Calculated properties

crystal, symmetry, system, theory, remark, result
amorphous In-Zn-O with In:Zn = 1:2, -, metal atom (of those within 4 Å) whose 1s level changes most at interstitial H (charge +1), r2SCAN ΔSCF, not checked against measurements; a learned potential made the glass; some sites aren't minima in HSE06; some sites include a lasting rearrangement of the glass, site-to-site variation (1σ) in the Zn 2p core-level shift across the 21 sites where the atom in question is Zn 0.23 eV
F-terminated diamond(100)-(2×1) with one F per dimer atom, -, "etch step (*C)2CF2 + H(g) → (*C)CHF2 + *C• (H• breaking the C-C back bond; once the site has reacted with 1 F2), A = 1.01 nm² per surface cell", ωB97M-V//r2SCAN+rVV10 with a CCSD(T) cluster correction, not checked against measurements, E_ads before reaction (negative = bound) -0.01 eV; ΔE_rxn (separated reactants → product) -2.06 eV
WSe2 in the monolayer limit, -, "one impact of a neutral 25 eV Ar atom, incident normally, aim point 0.1 Å from the uppermost atom, Se, path passing top-level Se at 0.10 Å and W 1.7 Å below the top at 1.81 Å, slab at 0 K", r2SCAN molecular dynamics, "not checked against measurements; one trajectory, not a mean", post-relaxation number of broken bonds between the remaining slab atoms 0.00; post-relaxation number of new bonds between the remaining slab atoms 0.00
nickel monoaluminide, #221, "unsupported Ø 1.92 nm nanowire with [111] axial orientation, made, wire stoichiometry Al61Ni61, 122 atoms in the 1D unit cell, temperature 300 K, axial current flow", PBEsol on rescaled r2SCAN geometries, not checked against measurements, ballistic-limit conductance (chemical potential shift Δμ = -0.2 eV) 27.7 G₀; ballistic-limit conductance (chemical potential shift Δμ = -0.1 eV) 24.6 G₀; ballistic-limit conductance (chemical potential shift Δμ = +0.1 eV) 28.9 G₀; ballistic-limit conductance (chemical potential shift Δμ = +0.2 eV) 29.5 G₀
hydrolytic Si–Cl bond cleavage by aqueous acid (H3O⁺) in the Si(SiH3)3–Cl cluster model of halogen-etched Si, -, "with 2 extra explicit water molecules and 1 M etchant, via an associative route", r2SCAN-D4/SMD//B3LYP-D4, "this method missed its lab check; the change with temperature is unreliable; rough, as its top isn't a saddle; probably too high, as the hydronium must stay beside the bond", log10 of the reaction rate per bond in 1/s from the Eyring equation at 80 °C with 1 M etchant -0.7; log10 of the reaction rate per bond in 1/s from the Eyring equation at 160 °C with 1 M etchant 0.2
α-cristobalite SiO2(101) with 4.9 Q³ silanols/nm², -, "Ni atom (in a molecule with no bond to the surface; bonded to 4 O) of intact adsorbed Ni(acac)2, coverage = 0.61/nm2", PBEsol ΔSCF on r2SCAN+rVV10 geometries, "its lab check passed, but had no case like this; its calibration, in a metal, may not carry over; functionals disagree widely; less sure for a transition metal in a compound", "Ni 2p3/2 core ionization energy (relative to the vacuum level of the surface with no adsorbate, calibrated using one experimental peak) 860.15 eV"
"clean Y2O3(111), bixbyite (D5_3) structure", -, "ligand transfer O* + COF2 → O-COF* + F*, which hands F to a top Y atom (originally bonded to 5 O), A = 1.94 nm² per surface cell", r2SCAN+rVV10, -, "r(F–Y) for the newly formed bond, product 2.67 Å; r(C–O) for the newly formed bond, product 1.27 Å"
amorphous phase of HfO2, -, "reaction Hf-O + H2S → Hf-SH + H-O of one molecule with one Hf-O bond, bond selected as typical, Hf–O distance 2.01 Å, first shell of 5 O for the attacked Hf and 3 Hf for the leaving O, Hf–O–Hf angles involving the bond 104°, 137°", r2SCAN+rVV10, a learned potential made the glass, "computed Eg (Γ point, unreacted cell without the molecule) 4.54 eV; computed reactant-state energy gap of the cell at the Gamma point (molecule alongside) 3.79 eV"
F at an N vacancy near the interface of hexagonal BN with monolayer MoS2, -, 1.8 Å into the h-BN from interface 1, HSE06+D3(BJ), one site in one model; includes a wider rearrangement of the stack; its depth differs with its charge; not checked against measurements, "binding energy of F relative to the free atom (positive = bound), Fermi energy at the conduction band edge of monolayer MoS2 5.27 eV"
rutile TiO2, P42/mnm, "Rh on Ti's site, charge +2, spin 3/2, about C2 symmetry, nucleus: O with 1 Rh at 1.82 Å and 2 Ti at 2.19 to 2.20 Å, 1.82 Å from the atom with the most spin, mean of 2 alike", r2SCAN on HSE06 geometries, the ground state is unsure, nuclear quadrupole coupling constant of ¹⁷O 2.30 MHz; site spin magnetisation (Voronoi-cell integration) 0.532 electrons
Al4Sb3As, P-43m, "interstitial Fe, an ordered alloy, with the pure elements as reservoirs", rev-vdW-DF2 with HSE06 band edges, a lower state may be missing; not checked against measurements, formation energy with the Fermi level at midgap 1.95 eV; thermodynamically stable charge state at EF = E_VBM + Eg/2 1 e
"Ba/Mo-codoped ZrO2 in the antipolar Pbca phase, 3.12 cation% Ba and 3.12 cation% Mo", -, "zero stress, one Zr30BaMoO64 special quasirandom structure (SQS)", HSE06 on r2SCAN+rVV10 geometries, not checked against measurements, "highest occupied level relative to that of the polar Pca2_1 phase, aligned at the anions 0.12 eV; conduction band edge relative to that of the polar Pca21 phase, with levels aligned at the anions -0.05 eV"
wurtzite aluminum nitride, #186, "N_i, charge +3, Cs symmetry, atom: the defect's N, with 1 N and 1 Al as neighbours", DFT-r2SCAN, -, valence angle ∠(N–N–Al) 105 deg
the reaction CH3NH2* → CH2NH2* + H* on Pt(111), -, -, r2SCAN+rVV10//rev-vdW-DF2, the same calculation in rev-vdW-DF2 missed its lab check, "intrinsic activation energy of the surface step, from the adsorbed reactant 1.03 eV; energy of the activated complex relative to the reactant in the gas phase -0.62 eV"
alpha-gallium oxide, -, "Cr_Ga, neutral defect with 3 unpaired electrons, concentration 1 × 10²⁰ cm⁻³", PBEsol (partly with r2SCAN force constants) + T-matrix and Boltzmann transport, the same calculation in r2SCAN missed its lab check; leaves out scattering by the defect's spin or reorientation, average inverse relaxation time for phonon-defect scattering at 1.5 THz 0.17 ns⁻¹; average inverse relaxation time for phonon-defect scattering at 2 THz 0.54 ns⁻¹; average inverse relaxation time for phonon-defect scattering at 3 THz 3.1 ns⁻¹; average inverse relaxation time for phonon-defect scattering at 4 THz 14 ns⁻¹; average inverse relaxation time for phonon-defect scattering at 6 THz 31 ns⁻¹; average inverse relaxation time for phonon-defect scattering at 8 THz 29 ns⁻¹
(0001)-oriented β-Si3N4 with 6.0 NH2 and 6.0 NH surface species per nm², -, "band of the antisymmetric N-H stretch of weakly hydrogen-bonded NH2 bonded to Si (the higher in wavenumber of 2 such; one mode per cell) at the reacting site after the step N-H* + HfI4 → N-HfI3* + HI, A_cell = 1.5 nm²", r2SCAN+rVV10, such values missed their lab check in r2SCAN+rVV10; the product may have lower forms, harmonic normal-mode frequency 3619 cm^-1; harmonic wavenumber ν̃ of the deuterated analogue (D instead of H) 2660 cm^-1
"Si–N bond hydrolysis of the Si₃N₄ cluster model Si(NHSiH3)2F–NHSiH3 in water, assisted by CH₃COOH", -, "with 3 extra explicit water molecules and 1 M etchant, via an associative route", LC-ωPBE-D3(BJ)/SMD//B3LYP-D4, this method missed its lab check; the change with temperature is unreliable; ωB97M-V's Si-N barriers are far below those from measured etch rates, log10 of the reaction rate per bond in 1/s from the Eyring equation at 80 °C with 1 M etchant 4.7
non-crystalline In–Ga–Zn oxide with [In]:[Ga]:[Zn] = 5:1:3, -, "O atom (bonded to 1 In, 1 Ga and 2 Zn; 3.05 Å from the defect) at interstitial H (charge +1; as a hydroxyl; nearest metals Ga at 2.3 Å, In at 2.5 Å, Ga at 2.8 Å, In at 2.9 Å and Zn at 3.0 Å)", DFT-r2SCAN, such values missed their lab check; a learned potential made the glass; includes a lasting rearrangement of the glass, ¹⁷O C_Q 3.77 MHz; ηQ 0.50
"4H-SiC(0001), with one OH on each top Si atom", -, "ordered monolayer of the aminosilane C15H36N2Si (O-H* + R-SiMe2(NMe2) → O-SiMe2R* + HNMe2, R = 11-aminoundecyl), 2.04 molecules per nm², 1 per cell", r2SCAN+rVV10 on rev-vdW-DF2 geometries, "this kind of calculation missed its lab check; on the hexagonally stacked one of this polytype's two terraces; such changes were mostly too negative; the uncoated slab has two close forms, which differ in work function", coating-induced work function change Δφ from the vacuum level shift under flat-band conditions -0.20 eV
otherwise H-passivated Si(001)-2×1 surface with rebonded SB steps, -, "reaction In(CH3)3(g) → In(CH3)2* + CH3* (dissociative adsorption) at two neighbouring rebonded atoms at a step's foot (bare Si and bare Si), lateral cell area of 4.73 nm²", transition-state theory on RPBE//r2SCAN+rVV10, r2SCAN+rVV10 missed its lab check on barriers; a barrierless path may exist; a lower path may exist, "log10 r (r in s⁻¹ per free site), from the gas phase at 1 Torr and 600 °C -1.4; log10 r (r in s⁻¹ per free site), from the gas phase at 1 Torr and 800 °C -0.7; log10 r (r in s⁻¹ per free site), from the gas phase at 1 Torr and 1000 °C -0.3"
gas-phase formation of W(NH2)2F4 and HF from W(NH2)F5 and NH3 by protonolysis, -, -, transition-state theory with Eckart tunneling on PW6B95-D3(BJ)//ωB97X-D3(BJ) (ωB97X-V for some structures), the same calculation in ωB97M-V missed its lab check on rates, common logarithm of the high-pressure limiting rate coefficient in cm³ molecule⁻¹ s⁻¹ at 100 °C -23.2; common logarithm of the high-pressure limiting rate coefficient in cm³ molecule⁻¹ s⁻¹ at 200 °C -21.3; common logarithm of the high-pressure limiting rate coefficient in cm³ molecule⁻¹ s⁻¹ at 300 °C -20.0; common logarithm of the high-pressure limiting rate coefficient in cm³ molecule⁻¹ s⁻¹ at 400 °C -19.1
silicon carbodiimide nitride, #41, "Zn_Si, Δμ_Zn = -0.88 eV, Δμ_Si = -2.98 eV, relative to the elemental phases", r2SCAN with HSE06 band edges + a polaron self-interaction correction, the host itself is unstable; the chemical potentials are unsure; not checked against measurements, defect formation energy of the -1 charge state for EF at the valence band edge 5.05 eV
Si on Ga's site with added H near the interface of Al2SiO5 on GaN(0001), -, "depth 3.5 Å in the GaN, Ga-polar (0001) face against Al2SiO5, interface 1", TASK, one site in one model; a metastable level in HSE06; the passivant doesn't stay bonded at the defect; the same calculation in HSE06 missed its lab check, "Et − Ev (+1/0), GaN 0.75 eV"
amorphous Ni50Ta50 with one Ni atom replaced by Li, -, mean of the per-site values, RPBE on r2SCAN geometries, not checked against measurements; a learned potential made the glass; some hops end in hardly any well; only 2 sites gave a value; sites were chosen for an easy hop of the host's atom, energy barrier for hopping into an adjacent Ni vacancy 1.02 eV